Calculated properties

AM05 predicts that an Au atom occupying a Ta lattice site (AuTa) in hexagonal tantalum disilicide (16.7% Au) has an electronic density of states near the Fermi level (within about 0.4 eV) of 0.303 states/eV per atom. DFT (r2SCAN) predicts that monoclinic Pd3PtTe6 (Cm, No. 8) has an electronic density of states near the Fermi level (within about 0.4 eV) of 0.388 states/eV per atom. PBEsol+DMFT gives Co2PtPd (P4/nmm) a maximum PM-phase persistent d-shell moment of 1.549 μB, a largest instantaneous d-shell magnetic moment of 1.871 μB and a quasiparticle mass enhancement factor m*/mb of 3.404. hybrid DFT (HSE06) predicts that hexagonal Zr6VGa2 (P-62m, No. 189) (remark: doubtful: it includes the strain energy of another functional's geometry) has a formation energy from the elements of -0.3 eV/atom. DFT (LDA) gives a neutral In vacancy defect (VIn) (site 3 of 3) in orthorhombic In5GaP4Sb2 (C222, No. 21) (24-atom cell) a theoretical HOMO-LUMO energy gap ΔEHL of 0.000 eV. DFT (r2SCAN) predicts that the (100) facet of tetragonal MgLaRhGe2 (I-4m2, No. 119) (12.5 Å film) has an electronic density of states near the Fermi level (within about 0.2 eV) of 0.527 states/eV per atom. DFT (LDA) gives Zr2Sn3S7Se3 (Cm) an average volume per atom of 22 Å³/atom. DFT (r2SCAN) gives P substituting for O (next to 1 In and 2 Ta) in wolframite InTaO4 (P2/c) (3.12% P) a length of lattice vector a of 4.869 Å, a b-axis lattice constant of 5.854 Å, a c-axis length of 5.220 Å, a mean dopant–neighbour distance over the 3 closest atoms of 2.428 Å and a lattice volume change on a per-atom basis of 2.485 %. DFT (PBEsol) gives a neutral N vacancy defect (VN) (site 3 of 3) in rhombohedral Zr4NbN5 (R-3m, No. 166) (30-atom cell, from the pure elements) an energy of formation of 3.4 eV. DFT (PBEsol) gives the (001) facet of tetragonal RhNi4Cu4 (I4/mmm, No. 139) (3.5 Å film) a magnetic moment of 0.4 μ_B/atom. SG4 gives monoclinic Ca2C2At (C2/c, No. 15) a theoretical band gap of 0.0 eV. HISS gives SiSSe (P21/c) a theoretical smallest valence-to-conduction band gap at the same k-point of 4.332 eV.